1. Ba$_{2}$FeNbO$_{6}$ (space group Amm2), +1.6% isotropic strain within the (001) plane: GGA-PBEsol density of states within about 0.2 eV of the Fermi energy 0.214 states/eV per atom, spin polarisation in the vicinity of the Fermi level -62.45 %, highest spin magnetic moment among all atomic sites 3.411 Bohr magnetons
2. Zr2In3Al3 (space group P-4m2), +3% uniaxial strain along [001], other dimensions held: GGA-PBE density of states within about 0.2 eV of the Fermi energy 0.539 states/eV per atom, strain energy per atom 5.101 meV per atom, uniaxial stress (tension positive) 3.019 GPa
3. LiPdZn$_{2}$ (space group Fm$\bar{3}$m), under an applied pressure of 5 GPa: r²SCAN density of states within about 0.2 eV of the Fermi energy 0.287 states/eV per atom, average Fermi velocity 11.21 10⁵ m/s, arithmetic mean of the Voigt and Reuss shear moduli 31.29 GPa, E$_{Hill}$ 86.59 GPa, single-crystal elastic constant C11 131.6 GPa, single-crystal elastic constant C12 120.3 GPa
4. SrCuTiO$_{4}$ (space group I4mm): GGA-PBE (remark: doubtful) density of states within about 0.2 eV of the Fermi energy 0.090 states/eV per atom
5. Ta2ZrN3 (space group P-62m), on the lattice of Ta2NbN3: PBE+rVV10L density of states within about 0.2 eV of the Fermi energy 0.248 states/eV per atom
6. La$_{2}$AuZn (space group P4/mmm): GGA-PBE density of states within about 0.2 eV of the Fermi energy 0.938 states/eV per atom, average Fermi velocity 3.352 10⁵ m/s
7. NbWS$_{4}$ (space group Cm), +2.4% isotropic strain within the (100) plane: DFT-LDA density of states within about 0.2 eV of the Fermi energy 0.438 states/eV per atom
8. Pd$_{3}$Ni$_{3}$Mn$_{2}$N$_{2}$ (space group P4mm), using the Pd$_{3}$Ni$_{3}$Zn$_{2}$N$_{2}$ cell parameters: GGA-PBE density of states within about 0.2 eV of the Fermi energy 0.656 states/eV per atom, spin polarisation in the vicinity of the Fermi level -42.23 %, highest spin magnetic moment among all atomic sites 4.177 Bohr magnetons
9. HfTa (space group P4/mmm): TPSS density of states within about 0.2 eV of the Fermi energy 1.341 states/eV per atom, average Fermi velocity 4.435 10⁵ m/s
10. LuTiSeO$_{6}$ (space group P312), under an applied pressure of 4 GPa: r²SCAN (remark: doubtful: the average over energy may be far from the value at the Fermi level itself, and can even change the other way) density of states within about 0.2 eV of the Fermi energy 0.481 states/eV per atom
11. TaMo$_{3}$ (space group Cmmm): GGA-PBEsol density of states within about 0.2 eV of the Fermi energy 0.467 states/eV per atom, average Fermi velocity 7.156 10⁵ m/s
12. TiTaGe2Si2 (space group C2): rSCAN density of states within about 0.2 eV of the Fermi energy 0.265 states/eV per atom